Simulation summary

Compound	Symmetry	Theory	Remark	Result
plumbic chloride	P4₁2₁2	GGA-PBE	-	net spin moment 0.00 μB/atom
BaGaSn	P6̄m2	the RPA on formation and cohesion (on PBEsol's orbitals)	from white Sn	RPA-calculated E_form -0.66 eV per atom
MoNiSi	Cmcm	r²SCAN	-	net spin moment 0.00 μB/atom
BaYCu₂O₅	Cmcm	r²SCAN	-	calculated band gap 0.00 eV